{"formula": "L12 NbRu3", "xc": "DFT (PBEsol)", "calculated band gap [eV]": 0.00, "lab value": "NbRu3 (phase not stated): band gap = 0 eV (a metal, no gap)"}
{"formula": "MnP-type IrSi(010) surface", "sg": "Pnma", "case": "9.7 Å film", "xc": "vdW-DF3-opt1", "density of states within about 0.2 eV of the Fermi level [states/eV per atom]": 0.535}
{"formula": "Zn2TiO4 (zinc titanium oxide)", "sg": "Imma", "case": "neutral titanium-site vacancy, 28-atom cell, from the pure elements", "xc": "DFT (PBEsol)", "formation energy [eV]": 13.55}
{"formula": "ordered Cd0.25Zn0.5Hg0.25Te", "sg": "I-4", "xc": "DFT (PBEsol)", "lattice constant a [Å]": 6.297, "lattice constant c [Å]": 12.49, "density [g/cm³]": 6.399, "mean distance to the nearest neighbour [Å]": 2.677, "mean distance from Zn to its 4 nearest neighbours [Å]": 2.633}